Simulation summary

We ran r2SCAN on PrNiZn (space group P-62m) and found that its interband ε$_2$ at 3 eV is 13 and its interband ε$_2$ at 5 eV is 6.2.